Simulation summary

[DFT-r2SCAN] LaPd2Ga3 (P6/mmm), neutral vacant Pd site (Va(Pd)): vacancy-induced change in total magnetic moment = 0.00 Bohr magnetons
[DFT-r2SCAN] Ba2ZnReO6 (Fm-3m), neutral vacant O site (Va(O)): vacancy-induced change in total magnetic moment = 2 Bohr magnetons
[DFT-r2SCAN] CsScW2O8 (P-3m1), neutral vacant W site (Va(W)): vacancy-induced change in total magnetic moment = 0.00 Bohr magnetons
[DFT-r2SCAN] Sc3Pd4 (R-3), neutral vacant Pd site (Va(Pd)): vacancy-induced change in total magnetic moment = 0.00 Bohr magnetons
[DFT-r2SCAN] MgPt3 (Pm-3m), neutral Pt vacancy: vacancy-induced change in total magnetic moment = 0.00 Bohr magnetons
[DFT-r2SCAN] MgGaO(BO3) (Pnma), neutral vacant B site (Va(B)): vacancy-induced change in total magnetic moment = 1 Bohr magnetons
[r2SCAN+rVV10] Sc5Sb2 (Cmcm), neutral vacant Sc site (Va(Sc)): vacancy-induced change in total magnetic moment = -1.09 Bohr magnetons
[DFT-r2SCAN] SrRhPb (Pnma), neutral vacant Sr site (Va(Sr)): vacancy-induced change in total magnetic moment = 0.00 Bohr magnetons
[DFT-r2SCAN] YRh3B2 (P6/mmm), neutral Y vacancy: vacancy-induced change in total magnetic moment = 0.00 Bohr magnetons
[DFT-r2SCAN] Gd5Si2BO13 (Pm), neutral vacant O site (Va(O)): vacancy-induced change in total magnetic moment = 0.00 Bohr magnetons
[r2SCAN+rVV10] HgCd4Te5 (I-4), neutral Te vacancy: vacancy-induced change in total magnetic moment = 0.00 Bohr magnetons
[DFT-r2SCAN] Fe5CoGa2 (Pbam), neutral vacant Fe site (Va(Fe)): vacancy-induced change in total magnetic moment = -2.42 Bohr magnetons